First-principles data

Crystal	Symmetry	Theory	Result
tetragonal CrIrPd2	P4/mmm	r2SCAN	average Bader charge of Cr 1.08 e; average Bader charge of Ir -0.56 e; average Bader charge of Pd -0.26 e
monoclinic Na3Nd(BO3)2	P2_1/c	r2SCAN	average Bader charge of Na 0.88 e; average Bader charge of Nd 2.25 e; average Bader charge of B 2.38 e; average Bader charge of O -1.61 e
orthorhombic Ba2Ge2Se5	Pnma	r2SCAN+rVV10	principal EFG component Vzz at the Ba site 2.73 ×10²¹ V/m²; EFG asymmetry (Ba) 0.71; magnitude of the Ba quadrupole coupling constant 15.6 MHz; highest nuclear quadrupole resonance frequency of barium 8.41 MHz
monoclinic CuAu	C2/m	r2SCAN	unscreened free-electron (Drude) plasma energy 7.84 eV; smallest principal Drude plasma energy ħω_p 7.12 eV; negative of the ratio of the real to the imaginary part of the permittivity at 633 nm 1.1; solar absorptivity of the opaque material 23 %; visible light transmission (VLT) through a 10 nm film 39 %; spectral extent of optical hyperbolicity 0.00 eV